Calculations on the initial uptake of tetrakis(ethylmethylamido)hafnium after the inhibitor (dimethylamino)trimethylsilane (100 Pa; a full layer wherever it stays) on pristine W(110) compared to a-SiO₂ with a surface OH density of 4.1 per nm² (precursor gas at 10 Pa) with transition-state theory on r2SCAN+rVV10 (no better than guessing on published processes) (remark: this method missed its lab check on sticking probabilities; first steps on ideal surfaces, not a film's selectivity; one patch of a glass that a learned potential made; the slab has a lower form; this approach missed its lab check on selectivity; uptake on SiO2 may be too high; uptake on W(110) may be too high) yield an orders of magnitude by which uptake on W(110) is faster than on SiO₂ at 150 °C of 9.3 and an orders of magnitude by which uptake on W(110) is faster than on SiO₂ at 250 °C of 7.6.